Relaxed structures from a DFT study of Mg on Hf's site next to Nb on Hf's site in HfO2 (P21/c)

They can include metastable forms and reference structures, such as a clean host or a free molecule. Learned potentials proposed many of the starting structures, and made any amorphous part.

A periodic cell (Hf46MgNbO96, charge -1), relaxed in HSE06:
144
Lattice="-4.2463 10.3485 -5.2284 4.2463 10.3485 5.2284 11.134 -5.1742 -5.2284" pbc="T T T"
Hf 7.771 7.509 -8.889
O 6.117 6.505 -8.042
O 6.67 3.918 -7.765
O 6.683 9.113 -7.722
O 8.524 1.727 -7.031
O 3.398 6.888 -7.04
O 8.497 6.897 -7.046
Hf 5.153 2.845 -6.76
Hf -0.014 7.973 -6.755
Hf 5.166 7.917 -6.746
Hf 7.342 0.215 -6.32
Mg 7.387 5.334 -6.303
Hf 2.218 5.394 -6.312
Hf 2.24 10.559 -6.315
Hf 7.341 10.565 -6.315
O 9.052 -0.881 -6.023
O 3.922 4.302 -6.03
O -1.198 9.459 -6.021
O 3.941 9.457 -6.02
O 9.063 9.496 -6.031
O 9.127 4.316 -5.933
O 10.904 -3.856 -5.373
O 5.769 1.309 -5.35
O 0.654 11.68 -5.351
O 10.905 1.346 -5.34
O 0.639 6.506 -5.343
O 5.809 6.509 -5.294
O 10.885 6.482 -5.335
O 5.769 11.683 -5.344
O 10.888 11.688 -5.338
O 6.224 3.798 -5.1
O 1.122 9.017 -5.105
O 6.264 9.027 -5.111
O -2.157 11.228 -4.451
O 8.097 0.902 -4.444
O 2.965 6.058 -4.436
O 2.969 11.234 -4.438
O 8.086 11.228 -4.426
O 8.222 6.03 -4.31
Nb 9.71 4.932 -4.168
Hf 4.718 4.973 -4.176
Hf 4.676 10.123 -4.15
Hf 9.798 -0.225 -4.131
Hf -0.454 10.133 -4.141
Hf 9.805 10.133 -4.143
Hf 9.814 15.325 -4.119
Hf 6.868 2.363 -3.73
Hf 12.028 2.379 -3.698
Hf 1.777 7.537 -3.697
Hf 6.895 7.536 -3.717
Hf 12.014 7.533 -3.714
Hf 1.767 12.724 -3.699
Hf 6.914 12.723 -3.688
Hf 12.01 12.757 -3.684
O 8.594 -1.68 -3.398
O 3.499 3.475 -3.413
O 8.636 3.504 -3.438
O 3.486 8.644 -3.4
O 8.619 8.629 -3.426
O -1.639 8.656 -3.386
O -1.644 13.817 -3.415
O 3.488 13.816 -3.414
O 8.594 13.838 -3.406
O 10.447 6.382 -2.778
O 5.335 1.258 -2.743
O 10.449 1.271 -2.731
O 0.205 6.425 -2.726
O 5.331 6.427 -2.714
O 0.205 11.599 -2.731
O 5.333 11.6 -2.73
O 10.464 11.594 -2.726
O 5.331 16.781 -2.736
O 5.796 -1.251 -2.494
O 0.677 3.914 -2.495
O 5.823 3.92 -2.499
O 10.891 3.931 -2.526
O 0.681 9.087 -2.481
O 5.817 9.081 -2.511
O 10.927 9.076 -2.496
O 0.676 14.263 -2.503
O 5.798 14.269 -2.499
O 2.534 1.705 -1.831
O 7.657 1.718 -1.837
O 12.759 1.729 -1.812
O 2.522 6.877 -1.812
O 7.631 6.894 -1.808
O 12.758 6.883 -1.825
O 2.522 12.051 -1.824
O 7.659 12.061 -1.817
O 2.516 17.222 -1.82
Hf -0.893 2.8 -1.526
Hf 4.237 2.811 -1.536
Hf 9.37 2.795 -1.513
Hf -0.895 7.988 -1.51
Hf 4.237 7.974 -1.527
Hf 9.351 7.971 -1.536
Hf -0.962 13.112 -1.537
Hf 4.231 13.153 -1.529
Hf 1.337 0.22 -1.095
Hf 1.33 5.383 -1.078
Hf 6.457 5.391 -1.084
Hf 11.588 5.386 -1.094
Hf 1.327 10.568 -1.08
Hf 6.472 10.572 -1.099
Hf 1.317 15.73 -1.08
O 3.048 4.293 -0.792
O 8.176 4.293 -0.806
O 13.294 4.296 -0.798
O 3.043 9.463 -0.792
O 8.179 9.463 -0.803
O 3.039 14.64 -0.794
O 4.888 6.506 -0.106
O 10.007 6.501 -0.138
O 4.898 11.681 -0.125
O 0.226 3.842 0.12
O 5.364 3.846 0.114
O 10.49 3.838 0.108
O 5.368 9.017 0.107
O 10.491 9.013 0.116
O 0.232 14.186 0.122
O 5.358 14.195 0.116
O 0.244 19.373 0.095
O 0.237 9.046 0.159
O 7.207 6.05 0.798
O 2.078 6.055 0.804
O 12.313 6.053 0.786
O 2.097 11.245 0.784
O 7.209 11.224 0.789
O 2.071 16.409 0.802
Hf 3.79 4.95 1.099
Hf 8.924 4.961 1.083
Hf 3.801 10.136 1.079
Hf 8.921 10.127 1.083
Hf 3.777 15.31 1.089
Hf 6.017 7.541 1.53
Hf 11.162 7.55 1.531
Hf 6.035 12.73 1.521
O 7.731 8.637 1.816
O 2.607 8.652 1.821
O 2.6 13.815 1.821
O 4.441 6.431 2.506
O 4.458 11.609 2.486
O 4.928 9.093 2.719
Hf 3.352 7.987 3.707

A periodic cell (Hf46MgNbO96, charge -2, net moment 1 μB), relaxed in HSE06:
144
Lattice="-4.2463 10.3485 -5.2284 4.2463 10.3485 5.2284 11.134 -5.1742 -5.2284" pbc="T T T"
Hf 7.768 7.553 -8.925
O 6.206 6.419 -7.954
O 6.702 3.915 -7.739
O 6.685 9.086 -7.713
O 8.536 1.719 -7.059
O 8.522 6.878 -7.051
O 3.408 6.869 -7.047
Hf 0.001 7.992 -6.761
Hf 5.119 7.976 -6.752
Hf 5.135 2.791 -6.726
Hf 7.332 0.256 -6.274
Hf 2.224 5.386 -6.304
Hf 7.333 5.361 -6.291
Hf 7.338 10.566 -6.317
O 9.049 -0.888 -6.035
O 3.905 4.268 -6.014
O 9.091 4.316 -6.012
O -1.203 9.472 -6.021
O 3.934 9.463 -6.027
O 9.053 9.466 -6.016
O 5.679 1.257 -5.43
O 10.904 6.521 -5.353
O 10.905 11.682 -5.359
O 10.891 -3.841 -5.344
O 10.905 1.339 -5.345
O 0.643 6.499 -5.344
O 5.788 6.509 -5.34
O 0.647 11.684 -5.328
O 5.783 11.673 -5.338
O 6.236 3.853 -5.147
O 1.111 9.009 -5.115
O 6.251 9.02 -5.108
O 8.072 0.869 -4.45
O 2.972 6.052 -4.434
O 8.135 6.088 -4.439
O -2.169 11.233 -4.433
O 2.953 11.219 -4.42
O 8.102 11.243 -4.439
Hf 9.737 -0.181 -4.153
Hf 4.713 4.918 -4.14
Nb 9.78 4.913 -4.141
Hf -0.444 10.136 -4.147
Hf 4.671 10.136 -4.148
Hf 9.81 10.137 -4.133
Hf 9.796 15.302 -4.139
Mg 6.976 2.432 -3.651
Hf 12.018 2.379 -3.698
Hf 1.78 7.536 -3.71
Hf 6.913 7.545 -3.702
Hf 11.996 7.523 -3.7
Hf 1.773 12.715 -3.702
Hf 6.906 12.722 -3.7
Hf 12.032 12.726 -3.706
O 8.623 -1.728 -3.411
O 3.469 3.47 -3.413
O 8.704 3.505 -3.401
O 3.486 8.64 -3.413
O -1.634 8.651 -3.407
O 8.604 8.671 -3.396
O -1.646 13.82 -3.409
O 3.486 13.814 -3.409
O 8.616 13.821 -3.403
O 10.472 11.622 -2.757
O 5.279 1.244 -2.691
O 10.47 1.253 -2.727
O 0.203 6.427 -2.733
O 10.418 6.43 -2.725
O 5.329 6.455 -2.744
O 0.2 11.604 -2.728
O 5.32 11.612 -2.735
O 5.331 16.781 -2.728
O 5.832 -1.261 -2.501
O 0.664 3.917 -2.499
O 10.973 3.914 -2.502
O 5.77 3.968 -2.484
O 0.683 9.092 -2.499
O 5.8 9.103 -2.501
O 10.924 9.094 -2.495
O 0.672 14.265 -2.497
O 5.8 14.269 -2.496
O 2.507 1.719 -1.815
O 7.668 1.71 -1.776
O 12.787 1.699 -1.826
O 2.517 6.881 -1.819
O 7.642 6.884 -1.821
O 12.764 6.868 -1.826
O 2.516 12.058 -1.815
O 7.634 12.057 -1.824
O 2.526 17.237 -1.813
Hf 4.277 2.788 -1.562
Hf -0.907 2.806 -1.528
Hf 9.327 2.8 -1.545
Hf -0.886 7.975 -1.526
Hf 4.235 7.974 -1.535
Hf 9.358 7.986 -1.518
Hf -0.906 13.147 -1.524
Hf 4.235 13.146 -1.529
Hf 1.337 0.228 -1.086
Hf 6.476 0.261 -1.127
Hf 1.339 5.376 -1.078
Hf 6.453 5.387 -1.103
Hf 11.572 5.379 -1.097
Hf 1.322 10.567 -1.078
Hf 6.473 10.562 -1.083
Hf 1.334 15.74 -1.095
O 3.051 4.29 -0.795
O 8.171 4.309 -0.787
O 13.301 4.289 -0.798
O 8.149 9.446 -0.782
O 3.046 9.469 -0.8
O 3.046 14.643 -0.801
O 4.891 6.504 -0.124
O 10.013 6.5 -0.112
O 4.884 11.676 -0.118
O 0.232 3.847 0.113
O 5.372 3.841 0.122
O 10.49 3.846 0.119
O 0.241 9.027 0.11
O 5.359 9.013 0.115
O 10.492 9.001 0.118
O 0.238 14.198 0.119
O 5.353 14.186 0.118
O 0.237 19.369 0.11
O 12.332 6.049 0.79
O 2.086 6.058 0.795
O 7.207 6.058 0.804
O 2.085 11.229 0.793
O 7.192 11.223 0.802
O 2.083 16.404 0.789
Hf 3.795 4.954 1.076
Hf 8.919 4.96 1.086
Hf 3.793 10.133 1.081
Hf 8.965 10.193 1.095
Hf 3.784 15.299 1.088
Hf 11.146 7.545 1.526
Hf 6.044 7.558 1.527
Hf 6.021 12.717 1.531
O 2.615 8.636 1.812
O 7.746 8.658 1.828
O 2.594 13.806 1.811
O 4.462 6.433 2.489
O 4.441 11.602 2.498
O 4.928 9.097 2.729
Hf 3.357 7.979 3.694

A periodic cell (Hf46MgNbO96, charge -3, net moment 2 μB), relaxed in HSE06:
144
Lattice="-4.2463 10.3485 -5.2284 4.2463 10.3485 5.2284 11.134 -5.1742 -5.2284" pbc="T T T"
Hf 7.772 7.501 -8.885
O 6.108 6.516 -8.059
O 6.665 3.914 -7.767
O 6.685 9.108 -7.725
O 8.531 1.686 -7.057
O 8.506 6.894 -7.06
O 3.383 6.883 -7.038
Hf 5.153 2.845 -6.756
Hf -0.014 7.971 -6.758
Hf 5.162 7.914 -6.746
Hf 7.343 0.217 -6.32
Hf 2.212 5.391 -6.304
Hf 2.233 10.55 -6.311
Hf 7.333 10.572 -6.32
Mg 7.444 5.32 -6.205
O 9.05 -0.902 -6.018
O 9.116 4.242 -5.999
O 3.902 4.288 -6.025
O 3.937 9.448 -6.017
O -1.19 9.468 -6.034
O 9.058 9.49 -6.022
O 10.914 -3.86 -5.375
O 5.767 1.302 -5.362
O 10.936 6.543 -5.354
O 10.883 1.319 -5.335
O 0.629 6.504 -5.343
O 5.712 6.511 -5.313
O 0.651 11.676 -5.346
O 5.768 11.68 -5.347
O 10.892 11.699 -5.34
O 6.201 3.79 -5.098
O 1.119 9.005 -5.119
O 6.271 9.019 -5.12
O 8.078 0.86 -4.435
O 2.944 6.038 -4.425
O 8.11 6.066 -4.362
O -2.155 11.22 -4.449
O 2.958 11.211 -4.419
O 8.091 11.248 -4.437
Hf 4.721 4.975 -4.176
Nb 9.828 4.952 -4.186
Hf 4.69 10.116 -4.152
Hf 9.798 -0.23 -4.131
Hf -0.451 10.124 -4.14
Hf 9.802 10.135 -4.133
Hf 9.816 15.323 -4.116
Hf 6.916 2.385 -3.709
Hf 12.005 2.397 -3.71
Hf 1.773 7.535 -3.695
Hf 6.936 7.484 -3.742
Hf 12.007 7.519 -3.7
Hf 1.767 12.714 -3.695
Hf 6.905 12.727 -3.701
Hf 12.01 12.756 -3.681
O 8.587 -1.688 -3.398
O 8.595 3.415 -3.38
O 3.493 3.472 -3.409
O -1.625 8.627 -3.422
O 3.492 8.626 -3.417
O 8.618 8.665 -3.398
O -1.645 13.821 -3.421
O 3.482 13.811 -3.413
O 8.581 13.851 -3.401
O 5.326 1.254 -2.731
O 10.453 1.255 -2.729
O 0.223 6.403 -2.733
O 5.33 6.426 -2.712
O 10.472 6.485 -2.662
O 0.202 11.597 -2.737
O 5.328 11.618 -2.739
O 10.449 11.608 -2.731
O 5.318 16.78 -2.721
O 5.798 -1.256 -2.498
O 0.682 3.906 -2.492
O 5.806 3.922 -2.486
O 10.974 3.898 -2.49
O 0.688 9.093 -2.524
O 5.793 9.116 -2.499
O 10.942 9.103 -2.493
O 0.672 14.26 -2.497
O 5.791 14.273 -2.495
O 2.53 1.709 -1.823
O 7.64 1.694 -1.794
O 12.78 1.708 -1.822
O 12.811 6.849 -1.832
O 2.521 6.888 -1.807
O 7.622 6.914 -1.779
O 2.524 12.058 -1.825
O 7.653 12.064 -1.824
O 2.512 17.229 -1.812
Hf 9.346 2.826 -1.556
Hf -0.887 2.797 -1.525
Hf 4.243 2.808 -1.536
Hf -0.9 8.004 -1.5
Hf 4.25 7.982 -1.537
Hf 9.364 7.965 -1.531
Hf -0.961 13.117 -1.531
Hf 4.227 13.147 -1.531
Hf 1.338 0.216 -1.096
Hf 1.328 5.391 -1.076
Hf 6.459 5.399 -1.089
Hf 11.576 5.392 -1.096
Hf 1.321 10.554 -1.078
Hf 6.476 10.572 -1.102
Hf 1.311 15.729 -1.075
O 3.049 4.298 -0.797
O 8.16 4.299 -0.78
O 13.299 4.291 -0.791
O 3.084 9.494 -0.818
O 8.178 9.483 -0.794
O 3.04 14.644 -0.8
O 4.887 6.509 -0.107
O 9.993 6.496 -0.094
O 4.906 11.684 -0.127
O 0.233 3.836 0.12
O 5.358 3.842 0.12
O 10.481 3.85 0.116
O 0.382 8.99 0.061
O 5.38 9.014 0.116
O 10.488 9 0.116
O 0.235 14.213 0.137
O 5.349 14.193 0.12
O 0.25 19.378 0.098
O 7.195 6.044 0.813
O 2.076 6.057 0.798
O 12.317 6.059 0.783
O 2.113 11.242 0.783
O 7.209 11.227 0.8
O 2.071 16.403 0.796
Hf 3.784 4.953 1.095
Hf 8.919 4.96 1.09
Hf 3.801 10.133 1.073
Hf 8.93 10.139 1.079
Hf 3.774 15.307 1.093
Hf 6.016 7.543 1.532
Hf 11.156 7.544 1.535
Hf 6.037 12.731 1.524
O 2.626 8.64 1.811
O 7.735 8.635 1.813
O 2.603 13.814 1.824
O 4.447 6.425 2.504
O 4.469 11.601 2.481
O 4.934 9.089 2.725
Hf 3.343 7.988 3.702

A periodic cell (Hf46MgNbO96, charge -1), relaxed in DD-r2SCAN (22% exact exchange):
144
Lattice="-4.2408 10.328 -5.2028 4.2408 10.328 5.2028 11.0645 -5.164 -5.2028" pbc="T T T"
Hf 7.703 7.496 -8.843
O 6.058 6.488 -7.994
O 6.62 3.913 -7.729
O 6.632 9.097 -7.689
O 8.447 1.743 -6.98
O 3.345 6.895 -6.988
O 8.418 6.9 -6.989
Hf 5.109 2.838 -6.725
Hf 5.119 7.901 -6.711
Hf -0.034 7.955 -6.721
Hf 7.284 0.212 -6.289
Mg 7.326 5.322 -6.269
Hf 2.186 5.381 -6.281
Hf 2.206 10.536 -6.284
Hf 7.283 10.542 -6.284
O 9.004 -0.858 -6.011
O 3.897 4.313 -6.017
O -1.197 9.461 -6.009
O 3.915 9.458 -6.006
O 9.015 9.499 -6.02
O 9.073 4.326 -5.919
O 10.828 -3.846 -5.34
O 5.717 1.311 -5.318
O 10.828 1.345 -5.308
O 0.612 6.496 -5.311
O 5.756 6.5 -5.265
O 10.805 6.468 -5.3
O 0.626 11.66 -5.318
O 5.717 11.663 -5.311
O 10.812 11.667 -5.306
O 6.186 3.793 -5.081
O 1.107 8.998 -5.085
O 6.222 9.008 -5.09
O 8.03 0.883 -4.405
O 2.923 6.028 -4.396
O -2.174 11.188 -4.412
O 2.925 11.193 -4.398
O 8.018 11.185 -4.386
O 8.145 5.997 -4.271
Hf 4.684 4.967 -4.155
Hf 9.739 -0.22 -4.11
Nb 9.652 4.928 -4.147
Hf -0.463 10.118 -4.12
Hf 4.641 10.108 -4.128
Hf 9.744 10.117 -4.121
Hf 9.755 15.298 -4.097
Hf 6.822 2.364 -3.711
Hf 11.956 2.377 -3.68
Hf 1.754 7.526 -3.678
Hf 6.847 7.526 -3.699
Hf 11.943 7.523 -3.694
Hf 1.744 12.703 -3.679
Hf 6.866 12.701 -3.67
Hf 11.938 12.736 -3.666
O 8.553 -1.694 -3.399
O 3.483 3.45 -3.412
O 8.596 3.475 -3.436
O -1.628 8.62 -3.386
O 3.471 8.608 -3.4
O 8.58 8.592 -3.428
O -1.634 13.768 -3.413
O 3.473 13.77 -3.414
O 8.556 13.789 -3.408
O 10.378 6.371 -2.757
O 5.294 1.256 -2.723
O 10.383 1.267 -2.712
O 0.188 6.412 -2.707
O 5.289 6.413 -2.696
O 0.187 11.575 -2.71
O 5.29 11.576 -2.71
O 10.397 11.571 -2.708
O 5.288 16.746 -2.717
O 5.765 -1.246 -2.487
O 0.671 3.909 -2.487
O 5.791 3.915 -2.491
O 10.836 3.928 -2.518
O 0.676 9.073 -2.474
O 5.785 9.066 -2.503
O 10.871 9.062 -2.489
O 0.669 14.238 -2.494
O 5.767 14.243 -2.492
O 2.501 1.721 -1.805
O 7.599 1.734 -1.81
O 12.675 1.748 -1.783
O 2.489 6.883 -1.785
O 7.574 6.902 -1.78
O 12.674 6.891 -1.797
O 2.489 12.047 -1.796
O 7.601 12.057 -1.79
O 2.484 17.208 -1.793
Hf -0.893 2.792 -1.517
Hf 4.212 2.803 -1.527
Hf 9.318 2.788 -1.505
Hf -0.896 7.971 -1.502
Hf 4.212 7.956 -1.518
Hf 9.301 7.952 -1.528
Hf -0.963 13.083 -1.526
Hf 4.206 13.124 -1.52
Hf 1.324 0.217 -1.089
Hf 1.317 5.369 -1.072
Hf 6.42 5.379 -1.079
Hf 11.525 5.373 -1.087
Hf 1.315 10.543 -1.074
Hf 6.434 10.549 -1.093
Hf 1.304 15.697 -1.074
O 3.042 4.304 -0.803
O 8.145 4.305 -0.818
O 13.24 4.309 -0.812
O 3.039 9.465 -0.805
O 8.149 9.465 -0.816
O 3.034 14.631 -0.807
O 4.856 6.496 -0.1
O 9.951 6.491 -0.13
O 4.866 11.661 -0.118
O 0.231 3.831 0.116
O 5.343 3.837 0.109
O 10.444 3.83 0.103
O 5.347 8.998 0.102
O 10.445 8.995 0.11
O 0.235 14.154 0.116
O 5.337 14.166 0.111
O 0.248 19.333 0.091
O 0.242 9.024 0.151
O 2.054 6.023 0.82
O 7.159 6.019 0.812
O 12.241 6.022 0.801
O 2.073 11.202 0.799
O 7.161 11.184 0.803
O 2.048 16.358 0.817
Hf 3.774 4.943 1.096
Hf 8.883 4.955 1.079
Hf 3.786 10.12 1.075
Hf 8.881 10.111 1.078
Hf 3.762 15.284 1.086
Hf 5.988 7.531 1.523
Hf 11.108 7.539 1.524
Hf 6.007 12.709 1.514
O 2.612 8.615 1.794
O 7.71 8.601 1.79
O 2.605 13.768 1.795
O 4.419 6.418 2.499
O 4.435 11.585 2.48
O 4.916 9.078 2.702
Hf 3.346 7.969 3.689

A periodic cell (Hf46MgNbO96, charge -2, net moment 1 μB), relaxed in DD-r2SCAN (22% exact exchange):
144
Lattice="-4.2408 10.328 -5.2028 4.2408 10.328 5.2028 11.0645 -5.164 -5.2028" pbc="T T T"
Hf 7.702 7.541 -8.881
O 6.146 6.405 -7.909
O 6.652 3.91 -7.706
O 6.635 9.07 -7.68
O 8.461 1.732 -7.008
O 3.356 6.876 -6.994
O 8.447 6.883 -7
Hf 5.092 2.783 -6.691
Hf -0.018 7.973 -6.726
Hf 5.075 7.957 -6.718
Hf 7.277 5.348 -6.261
Hf 2.193 5.373 -6.272
Hf 7.282 10.542 -6.285
Hf 7.275 0.253 -6.241
O 9.001 -0.864 -6.021
O 3.883 4.281 -6.002
O 9.036 4.322 -6.002
O -1.201 9.473 -6.008
O 3.911 9.465 -6.014
O 9.005 9.466 -6.002
O 5.631 1.26 -5.395
O 10.815 -3.832 -5.311
O 10.828 1.337 -5.312
O 0.617 6.489 -5.311
O 5.736 6.498 -5.307
O 10.829 6.509 -5.321
O 0.621 11.663 -5.297
O 5.732 11.652 -5.306
O 10.829 11.661 -5.326
O 6.196 3.844 -5.124
O 1.098 8.991 -5.094
O 6.211 9 -5.087
O 8.003 0.849 -4.406
O 2.93 6.022 -4.394
O 8.071 6.065 -4.403
O -2.185 11.192 -4.394
O 2.91 11.175 -4.379
O 8.035 11.201 -4.399
Hf 9.678 -0.178 -4.13
Hf 4.68 4.912 -4.118
Nb 9.718 4.905 -4.12
Hf -0.452 10.119 -4.125
Hf 4.636 10.12 -4.126
Hf 9.751 10.121 -4.111
Hf 9.737 15.275 -4.118
Hf 11.947 2.376 -3.679
Hf 1.759 7.525 -3.69
Hf 6.865 7.536 -3.682
Hf 11.925 7.513 -3.68
Hf 1.752 12.693 -3.684
Hf 6.859 12.7 -3.681
Hf 11.961 12.704 -3.688
Mg 6.926 2.428 -3.631
O 8.585 -1.745 -3.411
O 3.454 3.445 -3.412
O 8.664 3.47 -3.402
O -1.622 8.613 -3.408
O 3.473 8.603 -3.412
O 8.565 8.636 -3.394
O -1.635 13.774 -3.408
O 3.472 13.766 -3.41
O 8.577 13.774 -3.403
O 5.241 1.238 -2.674
O 10.404 1.248 -2.706
O 0.188 6.412 -2.713
O 5.289 6.44 -2.724
O 10.354 6.418 -2.704
O 0.185 11.579 -2.709
O 5.28 11.586 -2.714
O 10.405 11.598 -2.736
O 5.29 16.746 -2.708
O 5.8 -1.257 -2.492
O 0.659 3.911 -2.49
O 10.918 3.907 -2.491
O 5.743 3.959 -2.478
O 0.678 9.076 -2.491
O 5.77 9.086 -2.492
O 10.869 9.08 -2.486
O 0.668 14.238 -2.489
O 5.77 14.242 -2.487
O 2.477 1.735 -1.788
O 12.706 1.714 -1.798
O 2.485 6.887 -1.791
O 7.586 6.889 -1.795
O 12.682 6.875 -1.797
O 2.485 12.054 -1.788
O 7.578 12.053 -1.796
O 2.493 17.222 -1.786
O 7.606 1.73 -1.743
Hf 4.254 2.78 -1.554
Hf -0.906 2.798 -1.517
Hf 9.277 2.791 -1.536
Hf -0.886 7.955 -1.518
Hf 4.211 7.955 -1.525
Hf 9.31 7.967 -1.509
Hf -0.905 13.118 -1.516
Hf 4.211 13.117 -1.52
Hf 1.326 0.225 -1.08
Hf 6.437 0.256 -1.12
Hf 1.327 5.362 -1.072
Hf 6.417 5.372 -1.097
Hf 11.51 5.366 -1.091
Hf 1.311 10.543 -1.072
Hf 6.436 10.538 -1.077
Hf 1.322 15.706 -1.089
O 3.046 4.301 -0.807
O 8.144 4.322 -0.799
O 13.247 4.301 -0.811
O 8.118 9.446 -0.795
O 3.041 9.47 -0.812
O 3.042 14.634 -0.814
O 4.86 6.493 -0.117
O 9.957 6.489 -0.104
O 4.852 11.656 -0.111
O 0.237 3.837 0.109
O 5.352 3.832 0.116
O 10.444 3.836 0.115
O 0.246 9.005 0.106
O 5.338 8.994 0.11
O 10.446 8.982 0.113
O 0.243 14.168 0.115
O 5.333 14.157 0.114
O 0.243 19.328 0.104
O 2.064 6.027 0.809
O 7.159 6.026 0.819
O 12.259 6.017 0.805
O 2.063 11.189 0.808
O 7.144 11.181 0.817
O 2.061 16.353 0.802
Hf 3.781 4.947 1.072
Hf 8.879 4.953 1.083
Hf 3.779 10.117 1.078
Hf 8.924 10.174 1.092
Hf 3.77 15.273 1.084
Hf 6.016 7.546 1.519
Hf 11.094 7.533 1.519
Hf 5.994 12.695 1.525
O 2.62 8.6 1.787
O 7.726 8.621 1.803
O 2.599 13.761 1.788
O 4.44 6.418 2.483
O 4.42 11.578 2.492
O 4.918 9.082 2.711
Hf 3.353 7.961 3.677

A periodic cell (Hf46MgNbO96, charge -3, net moment 2 μB), relaxed in DD-r2SCAN (22% exact exchange):
144
Lattice="-4.2408 10.328 -5.2028 4.2408 10.328 5.2028 11.0645 -5.164 -5.2028" pbc="T T T"
Hf 7.706 7.489 -8.841
O 6.051 6.498 -8.011
O 6.616 3.909 -7.732
O 6.636 9.092 -7.693
O 8.457 1.699 -7.008
O 3.331 6.891 -6.987
O 8.431 6.897 -7.008
Hf 5.11 2.838 -6.723
Hf 5.116 7.899 -6.713
Hf -0.033 7.954 -6.725
Hf 7.288 0.214 -6.289
Hf 2.181 5.379 -6.274
Hf 2.2 10.528 -6.281
Hf 7.278 10.548 -6.289
Mg 7.382 5.309 -6.178
O 9.003 -0.879 -6.006
O 9.059 4.25 -5.993
O 3.878 4.3 -6.013
O -1.187 9.472 -6.024
O 3.912 9.451 -6.005
O 9.011 9.491 -6.01
O 10.839 -3.849 -5.342
O 5.717 1.304 -5.331
O 10.808 1.32 -5.304
O 0.605 6.495 -5.312
O 5.658 6.505 -5.284
O 10.867 6.537 -5.325
O 0.626 11.656 -5.315
O 5.717 11.66 -5.316
O 10.817 11.679 -5.309
O 6.163 3.785 -5.079
O 1.105 8.986 -5.099
O 6.23 9.002 -5.1
O 8.012 0.84 -4.396
O 2.904 6.008 -4.387
O -2.17 11.181 -4.412
O 2.916 11.17 -4.38
O 8.024 11.207 -4.398
O 8.03 6.038 -4.327
Nb 9.764 4.947 -4.168
Hf 4.687 4.97 -4.156
Hf 9.74 -0.224 -4.111
Hf -0.459 10.109 -4.12
Hf 4.655 10.102 -4.13
Hf 9.743 10.12 -4.112
Hf 9.758 15.296 -4.095
Hf 6.868 2.384 -3.692
Hf 11.937 2.395 -3.691
Hf 1.752 7.524 -3.677
Hf 6.885 7.477 -3.724
Hf 11.938 7.512 -3.682
Hf 1.746 12.693 -3.678
Hf 6.859 12.706 -3.683
Hf 11.941 12.734 -3.665
O 8.547 -1.701 -3.4
O 3.479 3.447 -3.41
O 8.555 3.386 -3.378
O -1.612 8.59 -3.427
O 3.478 8.592 -3.416
O 8.578 8.629 -3.399
O -1.632 13.773 -3.422
O 3.47 13.765 -3.413
O 8.544 13.804 -3.403
O 5.285 1.251 -2.713
O 10.389 1.251 -2.71
O 0.208 6.391 -2.714
O 5.288 6.413 -2.694
O 0.188 11.573 -2.72
O 5.288 11.593 -2.72
O 10.384 11.584 -2.713
O 5.277 16.745 -2.704
O 10.412 6.472 -2.648
O 5.768 -1.25 -2.492
O 0.679 3.902 -2.485
O 5.776 3.917 -2.48
O 10.918 3.892 -2.48
O 0.684 9.08 -2.517
O 5.764 9.1 -2.492
O 10.888 9.089 -2.486
O 0.669 14.235 -2.489
O 5.762 14.248 -2.488
O 2.498 1.728 -1.797
O 7.581 1.712 -1.766
O 12.7 1.724 -1.796
O 2.49 6.895 -1.781
O 7.566 6.921 -1.753
O 12.73 6.858 -1.804
O 2.493 12.054 -1.798
O 7.596 12.061 -1.797
O 2.481 17.217 -1.787
Hf -0.884 2.79 -1.517
Hf 4.219 2.8 -1.528
Hf 9.297 2.816 -1.547
Hf 9.314 7.947 -1.524
Hf -0.899 7.987 -1.494
Hf 4.225 7.964 -1.529
Hf -0.958 13.089 -1.523
Hf 4.204 13.12 -1.523
Hf 1.327 0.215 -1.091
Hf 1.316 5.378 -1.071
Hf 6.423 5.386 -1.084
Hf 11.516 5.379 -1.092
Hf 1.311 10.532 -1.074
Hf 6.439 10.549 -1.097
Hf 1.301 15.696 -1.071
O 3.045 4.31 -0.81
O 8.131 4.31 -0.793
O 13.246 4.303 -0.805
O 3.079 9.495 -0.831
O 8.15 9.485 -0.808
O 3.037 14.636 -0.814
O 4.856 6.499 -0.102
O 9.939 6.487 -0.091
O 4.875 11.664 -0.121
O 0.239 3.827 0.115
O 5.339 3.834 0.114
O 10.436 3.841 0.112
O 0.384 8.967 0.057
O 5.36 8.995 0.109
O 10.443 8.981 0.109
O 0.24 14.186 0.131
O 5.33 14.164 0.114
O 0.256 19.338 0.092
O 2.056 6.027 0.812
O 7.147 6.013 0.827
O 12.247 6.028 0.797
O 2.092 11.202 0.797
O 7.161 11.185 0.813
O 2.05 16.353 0.808
Hf 3.77 4.946 1.09
Hf 8.88 4.954 1.085
Hf 3.788 10.118 1.068
Hf 8.891 10.122 1.074
Hf 3.761 15.282 1.088
Hf 5.99 7.532 1.523
Hf 11.103 7.533 1.526
Hf 6.01 12.71 1.516
O 2.633 8.604 1.785
O 7.716 8.599 1.785
O 2.61 13.77 1.798
O 4.426 6.412 2.496
O 4.447 11.578 2.475
O 4.924 9.075 2.705
Hf 3.34 7.97 3.685
